r2SCAN+rVV10 shifted to the HSE06 gap gives C₁₁H₂₀N₂O₃ (space group P1) a lowest photon energy with direct absorption coefficient α_dir ≥ 1 μm⁻¹ of 6.45 eV, a computed blueshift of the absorption onset from the bandgap of 0.08 eV, a lowest photon energy with direct absorption coefficient α_dir ≥ 10 μm⁻¹ of 6.45 eV, an optical absorption coefficient for vertical transitions at a wavelength of 589 nm of 0.00 per μm and an ideal PCE at 0.5 μm absorber thickness (direct transitions only) of 0.0 %.

r2SCAN+rVV10 shifted to the HSE06 gap gives C₂H₄N₅NaO₆ (space group C2/c) a lowest photon energy with direct absorption coefficient α_dir ≥ 1 μm⁻¹ of 4.27 eV, a computed blueshift of the absorption onset from the bandgap of 0.00 eV, a lowest photon energy with direct absorption coefficient α_dir ≥ 10 μm⁻¹ of 4.30 eV, an optical absorption coefficient for vertical transitions at a wavelength of 589 nm of 0.00 per μm and an ideal PCE at 0.5 μm absorber thickness (direct transitions only) of 0.0 %.

r2SCAN+rVV10 shifted to the HSE06 gap gives SrLiRb₂Br₅ (space group Cmc2₁) a lowest photon energy with direct absorption coefficient α_dir ≥ 1 μm⁻¹ of 5.60 eV, a computed blueshift of the absorption onset from the bandgap of 0.06 eV, a lowest photon energy with direct absorption coefficient α_dir ≥ 10 μm⁻¹ of 6.61 eV, an optical absorption coefficient for vertical transitions at a wavelength of 589 nm of 0.00 per μm and an ideal PCE at 0.5 μm absorber thickness (direct transitions only) of 0.0 %.

r2SCAN+rVV10 shifted to the HSE06 gap predicts that C₁₀H₁₃NO₅ (space group P1̄) has a lowest photon energy with direct absorption coefficient α_dir ≥ 1 μm⁻¹ of 5.64 eV, a computed blueshift of the absorption onset from the bandgap of 0.20 eV, a lowest photon energy with direct absorption coefficient α_dir ≥ 10 μm⁻¹ of 5.74 eV, an optical absorption coefficient for vertical transitions at a wavelength of 589 nm of 0.00 per μm and an ideal PCE at 0.5 μm absorber thickness (direct transitions only) of 0.0 %.

r2SCAN+rVV10 shifted to the HSE06 gap gives Tl₃K₃GeBr₈ (space group R3̄m) a lowest photon energy with direct absorption coefficient α_dir ≥ 1 μm⁻¹ of 3.88 eV, a computed blueshift of the absorption onset from the bandgap of 0.05 eV, a lowest photon energy with direct absorption coefficient α_dir ≥ 10 μm⁻¹ of 4.51 eV, an optical absorption coefficient for vertical transitions at a wavelength of 589 nm of 0.00 per μm and an ideal PCE at 0.5 μm absorber thickness (direct transitions only) of 0.1 %.

r2SCAN shifted to the HSE06 gap gives BaSiN₂ (space group Pnma) a lowest photon energy with direct absorption coefficient α_dir ≥ 1 μm⁻¹ of 3.54 eV, a computed blueshift of the absorption onset from the bandgap of 0.53 eV, a lowest photon energy with direct absorption coefficient α_dir ≥ 10 μm⁻¹ of 3.87 eV, an optical absorption coefficient for vertical transitions at a wavelength of 589 nm of 0.00 per μm and an ideal PCE at 0.5 μm absorber thickness (direct transitions only) of 1.2 %.

r2SCAN shifted to the HSE06 gap gives NpCdErO₆ (space group P4₂nm) (remark: 4f levels left out) a lowest photon energy with direct absorption coefficient α_dir ≥ 1 μm⁻¹ of 3.04 eV, a computed blueshift of the absorption onset from the bandgap of 0.10 eV, a lowest photon energy with direct absorption coefficient α_dir ≥ 10 μm⁻¹ of 3.88 eV, an optical absorption coefficient for vertical transitions at a wavelength of 589 nm of 0.00 per μm and an ideal PCE at 0.5 μm absorber thickness (direct transitions only) of 3.9 %.

r2SCAN+U+rVV10 shifted to the HSE06 gap predicts that SrMnSnBr6 (space group P-31c) has a lowest photon energy with direct absorption coefficient α_dir ≥ 1 μm⁻¹ of 3.56 eV, a computed blueshift of the absorption onset from the bandgap of 0.05 eV, a lowest photon energy with direct absorption coefficient α_dir ≥ 10 μm⁻¹ of 3.82 eV, an optical absorption coefficient for vertical transitions at a wavelength of 589 nm of 0.00 per μm and an ideal PCE at 0.5 μm absorber thickness (direct transitions only) of 1.0 %.